First-principles data

When Hg4S2SeTe [P3m1] (P3m1 order with 10% unlike pairs) is calculated with r2SCAN+D3(BJ) (remark: doubtful: it includes the strain energy of another functional's geometry), the energy relative to the P3m1 order with 40% unlike pairs is -0.879 meV/atom.